First-principles data

Calculations on AgBiCr$_{2}$O$_{8}$ (No. 82) with DFT (PBE) yield a formation energy of -1.45 eV/atom.
Calculations on Cr3As (Pm-3n) with DFT (PBE) yield a formation energy of -0.07 eV/atom.
With DFT (r2SCAN), we obtain for MgPb$_{5}$ (No. 87) a density of 9.40 g/cm³, an energy above competing phases of 161 meV/atom, a cohesive energy of 2.52 eV/atom and a states at Fermi level of 0.53 per eV per atom.
With hybrid DFT (HSE06), we obtain for double perovskite Cs2AgAsCl6 (Fm-3m) a computed band gap of 2.13 eV.